First-principles data

[r2SCAN+rVV10] TlHg3Cd3GeAs3S12 [R3]: net magnetic moment μ = 0.00 μB/atom
[DFT-r2SCAN] Si5As3H3 [P63]: net magnetic moment μ = 0.00 μB/atom
[DFT-r2SCAN] Fe3Al2Si3 [P-1]: net magnetic moment μ = 0.00 μB/atom
[rev-vdW-DF2] Hf2ReH [Immm]: net magnetic moment μ = 0.00 μB/atom
[DFT-r2SCAN] Ni2Be2Si [P3m1]: net magnetic moment μ = 0.00 μB/atom
[DFT-r2SCAN] Eu2Ta4WMoS12 [Amm2] (remark: the magnetic order is undecided): net magnetic moment μ = 0.70 μB/atom
[DFT-r2SCAN] CrN [P-6m2]: net magnetic moment μ = 0.00 μB/atom
[DFT-r2SCAN] LuGa2Al [Cmcm]: net magnetic moment μ = 0.00 μB/atom
[r2SCAN+rVV10] Hf3TeS5 [P31m]: net magnetic moment μ = 0.00 μB/atom
[r2SCAN+U] Cr12O17S [C2]: net magnetic moment μ = 0.00 μB/atom
[r2SCAN+rVV10] RuRhIn2 [Fm-3m]: net magnetic moment μ = 0.00 μB/atom
[DFT (LDA)] MgCoB4 [Cmmm]: net magnetic moment μ = 0.00 μB/atom
[DFT-r2SCAN] Pd4Au3In [I4/mmm]: net magnetic moment μ = 0.00 μB/atom
[DFT-r2SCAN] Re2RuB6 [Cmcm]: net magnetic moment μ = 0.00 μB/atom
[DFT-r2SCAN] TcMn3B4 [Cmc21]: net magnetic moment μ = 1.01 μB/atom
[DFT-r2SCAN] Rb2TaSbO6 [Fm-3m]: net magnetic moment μ = 0.00 μB/atom
[DFT-r2SCAN] K4In3GaP4 [Pm]: net magnetic moment μ = 0.00 μB/atom
[r2SCAN+rVV10] Sr2AlWO6 [Fm-3m]: net magnetic moment μ = 0.10 μB/atom
[r2SCAN+rVV10] Mg2CdSb2 [P42/nmc]: net magnetic moment μ = 0.00 μB/atom
[r2SCAN+U] Al2MoO6 [P42/mnm]: net magnetic moment μ = 0.00 μB/atom
[DFT-r2SCAN] Si5As2 [C2/m]: net magnetic moment μ = 0.00 μB/atom
[DFT-r2SCAN] HgAu2SnS4 [C2/m]: net magnetic moment μ = 0.00 μB/atom
[DFT-r2SCAN] WReIrB6 [Ama2]: net magnetic moment μ = 0.00 μB/atom
[HSEsol] SnGe2Te3 [P3m1]: net magnetic moment μ = 0.00 μB/atom
[r2SCAN+U] Tm2CuFeO6 [P21/c] (remark: 4f moments left out): net magnetic moment μ = 0.30 μB/atom
[r2SCAN+rVV10] TaVO5 [P4/n]: net magnetic moment μ = 0.00 μB/atom
[DFT-r2SCAN] Zr4Mo [I4/m]: net magnetic moment μ = 0.00 μB/atom
[DFT-r2SCAN] Pd3SnO8 [P2/m]: net magnetic moment μ = 0.00 μB/atom
[DFT-r2SCAN] In5ZrO6(OH)6 [P1]: net magnetic moment μ = 0.00 μB/atom
[DFT-r2SCAN] Li8TaO6 [P-1]: net magnetic moment μ = 0.00 μB/atom
[DFT-r2SCAN] Lu3Sc2Al3O12 [Ia-3d]: net magnetic moment μ = 0.00 μB/atom
[DFT-r2SCAN] KBa4Bi3O [I4/mcm]: net magnetic moment μ = 0.00 μB/atom